Computed values

ordered CaSnAs₀.₅P₀.₅, (110)-oriented film, about 12 Å thick by hybrid DFT (HSE06) -> work function 4.0 eV
Y₄InSnC₂ (112̄0) surface (#187), 8.9 Å film by hybrid DFT (HSE06) (remark: doubtful: it includes the strain energy of another functional's geometry) -> surface energy σ 1.2 J/m²
Fe₃Co₃Pt₂ (#69) by DFT (r2SCAN) (remark: doubtful: it relaxed to a cell whose proportions differ from the given one's by over 8%) -> electronic density of states near the Fermi level (within about 0.4 eV) 0.668 states/eV per atom, spin polarisation in the vicinity of the Fermi level -63.79 %, Voigt–Reuss–Hill shear modulus 72.00 GPa, Young's modulus E in the Hill approximation 192.2 GPa, maximum site-projected spin moment 3.221 μB, Voigt-Reuss-Hill Poisson ratio ν_VRH 0.335
gamma-YDS (#14), substitutional gallium on the silicon site, 1 in 8 by hybrid DFT (HSE06) -> calculated widest band gap in the vicinity of the Fermi level 4.639 eV, calculated HOMO-LUMO gap 1.889 eV, total spin magnetic moment of the cell 1 μB, maximum site-projected spin moment 0.785 μB
YNiAs (#63) by SevenNet-l3i5 (machine-learned potential) -> Debye temperature from elastic wave velocities 320.1 K
HfZrPtSe₆ (#8), substitutional chromium on the platinum site, 25% Cr by MS-B86bl (remark: doubtful: the moment doesn't fit the electron count, so bands are partly filled on this k-mesh) -> total spin magnetic moment of the cell 2.842 μB, maximum site-projected spin moment 2.930 μB
YTaN2 (Pnma), (010) surface, 8.0 Å film by r2SCAN+SOC -> work function 3.5 eV
Na₆CdGe₂ (010) surface (#12), 10.4 Å film by HSE12s -> work function 3.2 eV
ordered Zr₀.₅Ti₀.₅I₂, 2D form by DFT (r2SCAN) -> EA 4.0 eV
TaVMoC2 (R3m), neutral V-on-Mo antisite, 35-atom cell by DFT (r2SCAN) -> average outward displacement of the defect's nearest neighbors -0.040 Å, maximum host-atom displacement 0.041 Å
cubic strontium titanium oxide, substitutional zinc on the titanium site, 1 in 8 by DFT-PBEsol (remark: doubtful: the moment doesn't fit the electron count, so bands are partly filled on this k-mesh) -> calculated widest band gap in the vicinity of the Fermi level 1.567 eV, calculated HOMO-LUMO gap 0.000 eV; vs experiment: undoped SrTiO3 (Pm-3m): band gap 3.2 eV (bulk)
SnGe7C2 (I-4m2) by DFT (r2SCAN) -> lowest zone-center optical phonon frequency (negative if imaginary) 42.95 cm⁻¹
Ba₄AuGa (#123), substitutional lanthanum on the barium site (next to 5 Ba and 4 Ga), 1 in 16 by DFT-PBEsol -> substitution energy 0.1 eV
CaZnTeO₅ (010) surface (#15), 9.2 Å film by hybrid DFT (HSE06) -> EA 3.8 eV
PbCuF4 (C2/m) by SevenNet-0 (machine-learned potential) -> volume 16 Å³ per atom
LiSr₃NbO₆ (#167), substitutional platinum on the lithium site, 1 in 4 by SevenNet-0 (machine-learned potential) -> substitution energy 4.0 eV
Pb₂CdO₂I₂, 2D form by DFT (LDA) -> ionization potential 5.9 eV
Ga₃Al₂BAs₆ (#156), neutral gallium-on-arsenic antisite (site 5 of 6), 48-atom cell by hybrid DFT (HSE06) -> calculated HOMO-LUMO gap 0.000 eV
PdAuAg (100) surface (#5), 9.2 Å film by r2SCAN+SOC -> work function 4.9 eV
Mg₄Ag₃Ga (#123), substitutional cadmium on the silver site (site 2 of 2), 1 in 12 by DFT (r2SCAN) (remark: doubtful) -> electronic density of states near the Fermi level (within about 0.4 eV) 0.269 states/eV per atom
V₅Au (#65), neutral vacancy on the gold sublattice, 24-atom cell, Au-rich by hybrid DFT (HSE06) (remark: doubtful: it includes the strain energy of another functional's geometry) -> defect formation energy 2.7 eV
La₆Sn₃N₂ (#139) by DFT (r2SCAN) -> formation energy -1.2 eV/atom
pyrite-type PdN2 (Pa-3) by optB88-vdW -> calculated HOMO-LUMO gap 0.028 eV
Y4Au2InGa (C2/m) by N12 -> electronic density of states near the Fermi level (within about 0.4 eV) 0.768 states/eV per atom
Rb₂CoI₄ (#11), neutral cobalt interstitial, 28-atom cell by EV93 -> total spin magnetic moment of the cell 13 μB, maximum site-projected spin moment 2.308 μB
LaO₂ (#2) by DFT-PBEsol -> electronic density of states near the Fermi level (within about 0.2 eV) 0.778 states/eV per atom
ordered GaP₀.₄As₀.₄Sb₀.₂ (#5) by DFT (r2SCAN) -> lattice parameter a 12.65 Å, b 5.672 Å, unit-cell parameter c 8.949 Å
lanthanum(III) sulfide (La₂S₃) (#12), neutral vacancy on the sulfur sublattice (site 2 of 2), 30-atom cell, La-rich by hybrid DFT (HSE06) (remark: doubtful: it includes the strain energy of another functional's geometry) -> defect formation energy 0.9 eV
HfCrAlC (#187), neutral aluminum interstitial, 32-atom cell by PBEsol+DMFT -> maximum PM-phase persistent d-shell moment 1.013 μB, largest unscreened (instantaneous) d-shell local moment 2.203 μB
Hf₂TaS₃Se₃ (#156), neutral vacancy on the selenium sublattice (site 3 of 3), 36-atom cell, from the pure elements by rVV10 -> defect formation energy 3.5 eV
MgPbSe₂ (#2), neutral interstitial fluorine atom, 32-atom cell, from the pure elements by DFT (LDA) (remark: doubtful: it includes the strain energy of another functional's geometry) -> defect formation energy -2.9 eV
SrCuBiS3 (P21/m) by DFT (r2SCAN) (remark: doubtful) -> m_e* 0.51 mₑ